DFT results

- C12H11N2O8V (P2_1/m): r²SCAN with spin–orbit coupling valence spin splitting 0.00 meV, valence spin splitting coefficient α 0.00 eV Å, conduction spin splitting 0.00 meV, conduction spin splitting coefficient α 0.00 eV Å
- La2(SO4)3 (C2/c): r2SCAN distance to the next valence band 0.00 eV
- NbRhPt3 (Cmcm): r2SCAN colour CIELAB (L*) 84, colour CIELAB (a*) -1, colour CIELAB (b*) -1, colour CIELAB (C*) 1
- Ca3Gd2Sb3O14 (C2/m): r2SCAN nearest neighbours (Sb–O) 1.95 Å, nearest neighbours (Ca–O) 2.24 Å, nearest neighbours (Gd–O) 2.25 Å
- C9H13Cl2N3O (P-1): r²SCAN+rVV10 energy above hull 202 meV/atom, cohesive energy 4.54 eV/atom, density 1.57 g/cm³
- NbPt6Cu5 (Cmmm): r2SCAN mean interband ε2 from 800 to 2500 nm 45
- ScZr5Zn4 (P4/mmm): r2SCAN mean interband ε2 from 800 to 2500 nm 36
- Ag3SCl (P2_1): r2SCAN electrons per atom (filled shells, Ag 4d) 9.8, band centre from the valence band top (filled shells, Ag 4d) -3.34 eV, electrons per atom (filled shells, S 3p) 4.9, band centre from the valence band top (filled shells, S 3p) -3.22 eV, electrons per atom (filled shells, Cl 3p) 5.6, band centre from the valence band top (filled shells, Cl 3p) -3.34 eV
- PmCl2F (R3m): r²SCAN+rVV10 energy of formation -3.32 eV per atom
- Ba2Pd3Au (R-3m): r2SCAN resistivity times mean free path along worst axis 20.1 ×10⁻¹⁶ Ω m²
- Ca4U2O9 (P-3c1): r²SCAN+U mean Bader basin volume (Ca) 12.2 Å³, mean Bader basin volume (U) 16.1 Å³, mean Bader basin volume (O) 15.9 Å³
- Cs2CuMnBr6 (P4/nmm): r²SCAN+U+rVV10 shifted to the HSE06 gap refractive index at long wavelengths 2.41, electronic permittivity 5.81, refractive index at 589 nm 1.38, birefringence at long wavelengths 0.472, birefringence at 589 nm 0.340, onset of direct absorption at 1 per μm 1.33 eV